DFT results

Within PET-OMAD-S (machine-learned potential), Mo4AlSnC2 in P-6m2 is found to have an arithmetic mean of the Voigt and Reuss shear moduli of 54.98 GPa, an E_Hill of 149.2 GPa, a second-order elastic constant C11 of 253.7 GPa, a second-order elastic constant C12 of 123.7 GPa, a second-order elastic constant C13 of 135.9 GPa and a second-order elastic constant C33 of 273.0 GPa.

Ga4Sn2TeS in I-4 was studied in evGW@r2SCAN, where its theoretical band gap equals 0.73 eV.

Within HSEsol, BaIrGeO6 in P312 (remark: not the ground state) is found to have a largest single-site spin moment (m_max) of 1.343 μ_B.

trigonal actinium oxide in P-3m1 was studied in DFT-HSE06, where its theoretical band gap equals 4.95 eV.